Simulation summary

Sr$_2$RhGa (R3m) | MACE-MPA-0 (machine-learned potential) | elastic stiffness coefficient c$_{44}$ 6.97 GPa | ν (Hill average) 0.323 | longitudinal wave velocity of the polycrystalline aggregate 2.928 km/s | polycrystalline shear wave velocity 1.496 km/s | Debye characteristic temperature from elastic data 155.6 K
BiSbSeTe$_2$ (R3m) | PET-OMat-S+D3(BJ) (machine-learned potential) | elastic stiffness coefficient c$_{44}$ 26.69 GPa | ν (Hill average) 0.279
Mo4Cr3 (I4/mmm) | PET-OMat-S (machine-learned potential) | elastic stiffness coefficient c$_{44}$ 77.62 GPa | ν (Hill average) 0.318 | longitudinal wave velocity of the polycrystalline aggregate 6.317 km/s | polycrystalline shear wave velocity 3.263 km/s | Debye characteristic temperature from elastic data 450.7 K
HfAgZn (P4/nmm) | SevenNet-0 (machine-learned potential) (remark: doubtful: it relaxed to a cell whose proportions differ from the given one's by over 8%) | elastic stiffness coefficient c$_{44}$ 28.53 GPa | ν (Hill average) 0.422 | longitudinal wave velocity of the polycrystalline aggregate 3.343 km/s | polycrystalline shear wave velocity 1.226 km/s | Debye characteristic temperature from elastic data 157.4 K